First-principles data

ε-Cu3Sn (space group Pmmn)
functional: r2SCAN
density of states within about 0.4 eV of the Fermi level: 0.254 states/eV per atom

CdTe2Zn (11-20) surface (space group P3m1), 6.8 Å thick film
functional: HSEsol
electron affinity: 3.42 eV

tetrataenite (FeNi), (110) face, 7.0 Å thick film
functional: PBEsol
work function: 4.73 eV

GeN4Si2 (space group I-42d), vanadium atom occupying a Ge lattice site, site fraction 1/4
functional: r2SCAN
calculated widest gap near the Fermi level: 1.104 eV
calculated gap between filled and empty levels: 0.536 eV

O6ScY3 (space group R3), Hf_Y (site 3 of 3), site fraction 1/9
functional: PBE
remark: doubtful
net spin moment of the cell: 1 μB

Al2CTe (11-20) surface (space group R3m), 9.1 Å thick film
functional: PBEsol
surface energy: 0.53 J/m²

CdPbTe2 (space group R-3m)
functional: AM05
remark: doubtful
density of states within about 0.2 eV of the Fermi level: 0.098 states/eV per atom

scheelite-type AsO4Y
functional: PBEsol
calculated smallest direct gap: 3.773 eV

Ge3N8Si2Sn (space group Pm)
functional: PBE+D3
calculated widest gap near the Fermi level: 2.247 eV
calculated gap between filled and empty levels: 2.247 eV

HfN6NbTi2Zr2 (space group Amm2)
functional: PET-MAD-S 1.6 (machine-learned potential)
volume: 11.1 Å³ per atom

GaInO3 (space group R-3)
functional: PBEsol
formation energy: -1.76 eV per atom

CdCl4Zn (space group C2/m)
functional: PBE+D3(BJ)
volume: 23.2 Å³ per atom